DFT results

When intermetallic YZrCu2Ga2 [P-6m2] is calculated with r2SCAN, the Cu–Ga nearest-neighbor distance is 2.46 Å, the Zr–Cu nearest-neighbor distance is 2.82 Å and the Y–Ga nearest-neighbor distance is 3.09 Å.